First-principles data

Crystal; Symmetry; Case; Method; Remark; Result
gas-phase reaction Si(CH3)3(NHSi(CH3)3) + SiH(OSiH3)3 → Si(CH3)3(Si(OSiH3)3) + Si(CH3)3(NH2); -; "second reactant: a molecular model of a hydride; surface modeled: silica"; transition-state theory with Eckart tunneling on ωB97M-V//ωB97X-D3(BJ); not checked against measurements; "log₁₀[k∞(100 °C)/(cm³ molec⁻¹ s⁻¹)] -47.3; log₁₀[k∞(200 °C)/(cm³ molec⁻¹ s⁻¹)] -40.9; log₁₀[k∞(300 °C)/(cm³ molec⁻¹ s⁻¹)] -36.6; log₁₀[k∞(400 °C)/(cm³ molec⁻¹ s⁻¹)] -33.7"
La4Sb3; I-43d, #220; r²SCAN geometry; GGA-PBEsol; without dispersion, so weakly bound layers or chains may lie too far apart; mean Fermi velocity vF 2.08 ×10⁵ m/s
gas-phase reaction CH2CHOH → C2H2 + H2O; -; -; ωB97M(2)//PBE0-D3(BJ); not checked against measurements; ΔH_rxn at 298 K 117.5 kJ/mol
silicon-I; -; substitutional vanadium impurity; DD-RSH-CAM; "not converged with the cell's size; this method missed its lab check on levels"; "zero-phonon line for electron capture in charge state 0 0.57 eV; Franck-Condon shift dFC for capture of an electron by a center of charge 0 0.17 eV; average phonon energy ⟨ħω⟩ for electron trapping at a defect of charge 0 35 meV; lower bound on the Huang–Rhys factor S for electron capture in charge state 0 4.8; classical energy barrier to non-radiative electron capture by the defect in charge state 0 0.24 eV; emission maximum assuming radiative electron capture by a center of charge 0 0.40 eV"
reaction 2 Co(iPr-dad)2(g) + 9 Al(CH3)3(g) + 49/6 H2(g) → Co2Al9(s) + 76/9 CH3CHCH2(g) + 8 HCN(g) + 77/3 CH4(g); -; iPr-dad: 1,4-diisopropyl-1,4-diazabutadiene; RPBE//rev-vdW-DF2; this method missed its lab check, putting depositions too far uphill; "ZPE-uncorrected reaction energy (electronic energies only) -10.35 eV; ΔG at 200 °C with each gas at 1 bar -24.73 eV; ΔG at 300 °C with each gas at 1 bar -27.72 eV; ΔG at 400 °C with each gas at 1 bar -30.61 eV"
AlN in the wurtzite structure; -; monodomain (0001) layer at a biaxial strain of +3%; r2SCAN+rVV10; not checked against measurements; effective d33 of a film clamped by its substrate, along the film normal 7.27 pm/V
gaseous InCl2(OEt); -; -; PBE0-D3(BJ); -; "magnitude of the dipole moment 1.85 D; HOMO eigenvalue -8.25 eV; calculated E_LUMO − E_HOMO 5.77 eV; E_ZPE 189.0 kJ/mol; standard-state entropy at 298 K 411 J/(mol K); strongest IR band position (harmonic) 1120 1/cm"
the reaction CH3CH2CH2CH* → CH3CH2CH2C* + H* on Al-terminated Al3Ti(110); -; -; rev-vdW-DF2; not checked against measurements; reaction energy for separately adsorbed reactants and products 0.19 eV